Computed values

## HfZrTiNi4AsP3 in Pm, #6
GGA-PBEsol results
E_mix (ref. HfZrTiNi4As4 and HfZrTiNi4P4, both Pm): -13.63 meV atom⁻¹

## HfZrTiNi4As3P in Pm, #6
LDA results
remark: doubtful: it includes the strain energy of another functional's geometry
E_mix (ref. HfZrTiNi4As4 and HfZrTiNi4P4, both Pm): 4.673 meV atom⁻¹